First-principles data

According to transition-state theory on optB88-vdW//r²SCAN+rVV10 (no better than guessing on published processes), the initial uptake of RuO4 after the inhibitor hexafluoroacetylacetone (enol) (100 Pa; a full layer wherever it stays) on bare Cu(111) versus methylated amorphous SiO2 (a model of SiOCH), with 2.8 Si-CH3 and 1.4 OH per nm² (precursor at 10 Pa) (remark: r2SCAN+rVV10 missed its lab check on sticking probabilities; first steps on ideal surfaces, not a film's selectivity; one patch of a glass that a learned potential made; the slab may have a lower form; this approach missed its lab check on selectivity; uptake on Cu(111) may be too high; uptake on SiOCH may be too low) has a log10(R_Cu(111)/R_SiOCH) for uptake at 150 °C of 12.0, a log10(R_Cu(111)/R_SiOCH) for uptake at 250 °C of 10.5 and a log10(R_Cu(111)/R_SiOCH) for uptake at 350 °C of 9.5.